DFT results

DFT-r2SCAN predicts that SnAu4La2Sb in No. 164 has a volume of 24 Å³/atom. r2SCAN+rVV10 gives RbCaSb in P4/nmm a volume of 40 Å³/atom. DFT-r2SCAN predicts that L12 Pb3La in No. 221 has a per-atom electron population of the occupied Pb(6p) states of 2.3 and an occupied Pb 6p band center relative to the Fermi level of -2.35 eV. DFT-r2SCAN gives CaCuGe3 in C2/m a 450 nm reflectance of 56 %, a 550 nm reflectance of 58 %, a 633 nm reflectance of 58 % and a 650 nm reflectance of 58 %. r2SCAN+U predicts that V2ZnO4 in No. 8 has an E_above_hull of 73 meV per atom and a mass density of 5.12 g cm⁻³. Experimentally, V2ZnO4 (spinel, Fd-3m) has a density of 5.17 g/cm³ (X-ray density). r2SCAN+rVV10 predicts that C14H16Cl2N2O6 in No. 2 has an enthalpy of formation of -0.4 eV atom⁻¹. r2SCAN+rVV10 gives TaCl4F in No. 82 a hole eff. mass (ab plane) of 31 m_e and an effective mass of holes in the c direction of 38 m_e. r2SCAN+rVV10 gives La4BBrCl4 in No. 12 an ε2^inter(3 eV) of 3.1 and an ε2^inter(5 eV) of 3.5. r2SCAN+rVV10 gives YbCaBr4 in No. 65 an enthalpy of formation of -2.2 eV atom⁻¹. r2SCAN+rVV10 predicts that InNa2CsBr6 in No. 146 has an energy separation ΔE to the next valence band of 0.00 eV. DFT-r2SCAN gives CoWB in No. 11 a colour parameter L* of 81, a CIE 1976 a* coordinate of 0.00, a b* value of 2 and a CIE 1976 a,b chroma of 2. DFT-r2SCAN predicts that Rh2MnTi in No. 123 (remark: metallic, and in good metals electrons carry most of the heat) has a bulk-to-shear modulus ratio of 2.28, a longitudinal wave speed cL of 5.83 km/s, a S-wave velocity VS of 3.07 km/s, a mean sound velocity vm of 3.43 km/s, a Debye temperature θD of 419 K and a minimum lattice contribution to the thermal conductivity of 1.1 W m⁻¹ K⁻¹. DFT-HSE06 predicts that NpSr2Se4 in No. 55 has a calculated Eg (direct) of 2.31 eV. r2SCAN shifted to the HSE06 gap gives UCr2Na2Se6 in No. 12 a refractive index at 589 nm approximately along c* of 2.42, an index of refraction along b at a wavelength of 589 nm of 2.92 and a 589 nm refractive index along an indicatrix axis inclined at 3° to a of 3.08. DFT-r2SCAN gives Pt12ZrY3 in No. 123 a volume-specific absorption cross-section σ_abs/V of a small sphere in H₂O (400–700 nm) of 7.6 μm²/μm³ and a volume-specific absorption cross-section σ_abs/V of a small sphere in H₂O (700–1350 nm) of 3.7 μm²/μm³. DFT-r2SCAN predicts that Y4P3Te in No. 194 has a worst-axis ρ0λ of 669 ×10⁻¹⁶ Ω m².